{"compound": "monoclinic Ba2GeO2S2(010)", "space_group": "#11", "system": "6.1 Å film", "method": "HSE06", "calculated energy band gap [eV]": 4.4}
{"compound": "monoclinic Al2Cl2SSe", "space_group": "#6", "method": "HSE06+D3", "calculated energy band gap [eV]": 4.7}
{"compound": "Rb2CuTaS4", "space_group": "Fddd", "system": "(100) surface, 5.5 Å film", "method": "HSE12s+SOC", "calculated energy band gap [eV]": 1.2}
{"compound": "rhombohedral CHf6Sn(11-20)", "space_group": "#148", "system": "8.5 Å film", "method": "PBEsol", "calculated energy band gap [eV]": 0.0}
{"compound": "cubic CuSn2(311)", "space_group": "#225", "system": "9.6 Å film", "method": "HSE06", "calculated energy band gap [eV]": 0.0}
{"compound": "K2NiTe2", "space_group": "C2/m", "method": "HSE06", "calculated energy band gap [eV]": 1.3}
{"compound": "tetragonal CuIr8(110)", "space_group": "#139", "system": "22.9 Å film", "method": "PBEsol", "calculated energy band gap [eV]": 0.0}
{"compound": "orthorhombic zinc metastannate (ZnSnO3)", "space_group": "#30", "system": "(010)-oriented surface, 7.8 Å film", "method": "HSE06", "calculated energy band gap [eV]": 2.6, "experimental value": "ZnSnO3 (phase not stated): band gap 3.5 eV (1e+20 carriers per cm³)"}
{"compound": "tetragonal F5KRb4", "space_group": "#139", "method": "r2SCAN", "calculated energy band gap [eV]": 6.4}
{"compound": "monoclinic NiO4Rb4(010)", "space_group": "#12", "system": "6.3 Å film", "method": "r2SCAN", "calculated energy band gap [eV]": 0.7}
{"compound": "BiFr3", "system": "(110) film, about 10 Å thick, with Li for the outermost Fr", "method": "HISS", "calculated energy band gap [eV]": 0.0}
{"compound": "hexagonal BiCa(10-10)", "space_group": "#194", "system": "12.6 Å film", "method": "r2SCAN", "calculated energy band gap [eV]": 0.0}
{"compound": "La2Ni2Ga", "space_group": "Cmmm", "method": "HSEsol+SOC", "calculated energy band gap [eV]": 0.0}
{"compound": "ZrNiGe", "space_group": "Pnma", "system": "(010) surface, 5.8 Å film", "method": "PBEsol", "calculated energy band gap [eV]": 0.0}
{"compound": "In2AlNAs2", "space_group": "I-4m2", "system": "(100) surface, 5.9 Å film", "method": "LDA", "remark": "doubtful: the gap is so narrow that the bands may be crossed or inverted", "calculated energy band gap [eV]": 0.0}
{"compound": "hexagonal IrMg4PtSi2", "space_group": "#187", "method": "PBEsol", "calculated energy band gap [eV]": 0.0}
{"compound": "tetragonal AlMn2(110)", "space_group": "#139", "system": "9.7 Å film", "method": "r2SCAN", "calculated energy band gap [eV]": 0.0}
{"compound": "Y2Zn3", "space_group": "Cmcm", "method": "HSE06", "calculated energy band gap [eV]": 0.0}
{"compound": "orthorhombic Pd3Ta(100)", "space_group": "#59", "system": "4.5 Å film", "method": "rMS-RPBEl", "calculated energy band gap [eV]": 0.0}
{"compound": "tetragonal CuPd2Ta(110)", "space_group": "#123", "system": "4.0 Å film", "method": "r2SCAN+SOC", "calculated energy band gap [eV]": 0.0}
{"compound": "wurtz-stannite CdCu2S4Si", "method": "HSE12s", "calculated energy band gap [eV]": 2.6, "experimental value": "band gap 2.45 eV (orthorhombic)"}
{"compound": "HgBiAs", "space_group": "R3m", "system": "(11-20) surface, 6.0 Å film", "method": "HSE12s+SOC", "calculated energy band gap [eV]": 0.4}
{"compound": "hexagonal Cd3SSe2", "space_group": "#186", "method": "HSEsol", "calculated energy band gap [eV]": 1.5}
{"compound": "orthorhombic AgPt(010)", "space_group": "#59", "system": "4.7 Å film", "method": "r2SCAN", "calculated energy band gap [eV]": 0.0}